Task: estimate the HSE06 result for near-interfacial V_O defect with one H atom added, a-SiO2 on a-InGaZnO4, model #2 (d_int = 0.4 Å (in a-SiO2, from interface #1)) (remark: one site in one model; a metastable level; this method missed its lab check).
Answer: (0/-1) charge transition level above the VBM of amorphous InGaZnO4 2.50 eV

Task: estimate the HSE06 result for near-interfacial V_O defect with one H atom added, a-HfO2 on a-InGaZnO4 (d_int = 5.7 Å (in a-HfO2, from interface #1)) (remark: one site in one model; one charge is only metastable; the passivant doesn't stay bonded at the defect; includes a wider rearrangement of the stack; this method missed its lab check).
Answer: (+3/+2) charge transition level above the VBM of amorphous InGaZnO4 5.88 eV and (+3/+1) charge transition level above the VBM of amorphous InGaZnO4 3.56 eV

Q: What does TASK give for near-interfacial V_O defect with one S atom added, a-Al2O3 on a-InGaZnO4 (d_int = 0.6 Å (in a-Al2O3, from interface #1)) (remark: one site in one model; one charge is only metastable; the passivant doesn't stay bonded at the defect; includes a wider rearrangement of the stack; the same calculation in HSE06 missed its lab check)?
A: The (+3/+2) charge transition level above the VBM of amorphous InGaZnO4 is -0.05 eV.